Within HISS, an O vacancy near the interface of amorphous Y2O3 on amorphous SiO2 (1.3 Å into the amorphous SiO2 from interface 1, at a site bonded to 2 Si + 1 Y) (remark: one site in one model; shallow levels aren't counted; includes a wider rearrangement of the stack) is found to have a stable charge with the Fermi level at the VBM of amorphous Y2O3 of 2 e and a stable charge with the Fermi level at the CBM of amorphous Y2O3 of 0.00 e.